Calculated properties

1. the gas-phase reaction V(NiPr2)4 → V(NHiPr)(NiPr2)3 + propene: transition-state theory on ωB97M(2)//PBE0-D3(BJ) (remark: not checked against measurements) log10 k_uni (s⁻¹) in the high-pressure limit at 200 °C -20.0, log10 k_uni (s⁻¹) in the high-pressure limit at 300 °C -14.2, log10 k_uni (s⁻¹) in the high-pressure limit at 400 °C -10.1
2. gaseous FeO(OH)⁺, cation of: hydroxooxoiron: ωB97M-V//ωB97X-D3(BJ) ground-state 2S + 1 value 5